DFT results

According to HSE06, BaSrCaWO6 (Cm, no. 8) has a computed lowest direct bandgap of 4.50 eV.
At the r2SCAN+rVV10 level, Bi2In3GaS9 (P21/m, no. 11) (non-spin-polarized) shows an E_form of -0.68 eV per atom.